Calculated properties

ScZr3C3Br2 (P2/c, monoclinic) was studied in DFT (r2SCAN), where its shear modulus G equals 34 GPa and its tensile modulus equals 84 GPa.